Calculated properties

Compound  System  Method  ⟨d(Zr)⟩ in the domain interior [Å]  Average bond length of Zr at the domain wall [Å]  Average Zr bond length at the saddle point of domain-wall motion [Å]
90° (101) domain wall with head-to-tail polarization in ferroelectric Pca2_1 ZrO2  a twin that exchanges a and c, by the operation (c,-b,a)  r2SCAN+rVV10  2.160  2.166  2.172